First-principles data

formula; case; theory; remark; ¹⁷O quadrupole coupling C_Q (eQV_zz/h) [MHz]; quadrupole asymmetry parameter η
amorphous InGaZnO4 with a low mass density of 5.24 g cm⁻³; "O atom (neighbours Ga at 1.78 Å (which has 4 O), Ga at 1.89 Å (4 O), Zn at 1.93 Å (4 O); 3.51 Å from the defect) at an O vacancy holding one H (charge -1; as H on metal; the missing O was bonded to 2 In and 1 Zn; nearest metals In at 1.6 Å, In at 1.8 Å, Zn at 2.2 Å, Zn at 2.6 Å and In at 3.4 Å)"; r²SCAN; "such values missed their lab check; a learned potential made the glass; metals trap two of the electrons, and in HSE06 such forms are almost never as stable as charge +1"; 5.18; 0.46